## hexagonal La2O3 (P-3m1), N on O's site, net spin 0 μB at charge +5 and 1 μB at charge +4
HISS results
remark: an unsure charge correction; such barriers missed their lab check, and real ones can be far lower
classical capture barrier from the configuration-coordinate curves (electron capture at charge +5): 1.46 eV
Marcus capture barrier (electron capture at charge +5): 1.31 eV

## the reactant complex of the gas-phase ligand exchange InH2F + AlH3 → InH3 + AlH2F, singlet
ωB97M-V//ωB97X-D3(BJ) results
remark: not checked against measurements
enthalpy at 298 K relative to the separated reactants: -88.0 kJ/mol

## a-SiO2 with 1.4 free OH/nm², reaction Si(SCH3)* + CH3SH(g) → Si(SCH3)2* + H* (on O) at a top Si atom (originally bonded to 4 O), cell area 1.45 nm²
ωB97M-V//r2SCAN+rVV10 results
remark: not checked against measurements; a state may be metastable; another Si also takes a fifth neighbour, which the equation doesn't show; one patch of a glass that a learned potential made; the site is in a strained three-membered ring; the surface is metastable, as it has a lower form
reaction energy of the ligand's uptake: -0.20 eV

## cubic Sc2O3 (Ia-3), S migration by the interstitial mechanism, path: the lowest for long-range travel, charge +2
HSE06 results
remark: a rival form or path lies close; not checked against measurements
migration volume (positive if pressure raises the barrier): -1.3 Å³
slope of the migration barrier with tensile biaxial strain in the (001) plane (minimum over orientations): -146 meV/%
slope of the migration barrier with tensile biaxial strain in the (001) plane (maximum over orientations): 281 meV/%
slope of the migration barrier with tensile strain under uniaxial stress along [110] (minimum over orientations): -72 meV/%
slope of the migration barrier with tensile strain under uniaxial stress along [110] (maximum over orientations): 109 meV/%